formula  symmetry  system  method  remark  result
orthorhombic AlCoV  Cmcm, orthorhombic  -  r2SCAN with spin–orbit coupling  -  magnetic anisotropy constant 0.055 MJ/m³; magnetic anisotropy energy 0.012 meV per magnetic atom
orthorhombic AuPd3  Imm2, orthorhombic  197Au Mössbauer parameters  r2SCAN  -  quadrupole splitting (Au) 0.13 mm/s; field gradient Vzz (Au) 1.09 ×10²¹ V/m²; field gradient's asymmetry (Au) 0.80
tetragonal AlTiPd2  P4/mmm, tetragonal  -  r2SCAN  -  Neel temperature 152 K; fastest magnon speed 7.3 km/s
rock salt titanium mononitride  -  -  PBE0  -  magnetic moment 0.00 μB/atom
monoclinic SnSbTe4  C2/m, monoclinic  -  r2SCAN+rVV10  -  daylight through a 10 nm film 21 %
monolayer BiOBr on TiSe2  -  -  r2SCAN+rVV10 with HSE06 band edges  this method failed a lab check: a barrier's change between two contacts, against spectra  electron barrier 0.446 eV
orthorhombic Fe2MnCr  Immm, orthorhombic  -  r2SCAN with spin–orbit coupling  -  magnetic anisotropy constant 0.76 MJ/m³; magnetic anisotropy energy 0.059 meV per magnetic atom; magnetic anisotropy field 1.4 T; magnetic hardness parameter 0.71; bound on the energy product 375 kJ/m³
triclinic ZnMnSc4  P-1, triclinic  -  r2SCAN  -  largest spin moment within a sphere 3.71 μB